Calculated properties

compound; system; functional; remark; solution energy at the most stable site (per atom, from H2 gas) [eV]
one additional H atom incorporated in an amorphous Ru37Ta37N26 matrix; one supercell, lowest-energy site, Ta at 1.88 and 2.00 Å and N at 2.40 Å, without ZPE; RPBE on rescaled r2SCAN geometries; "not checked against measurements; a learned potential made the glass"; -0.25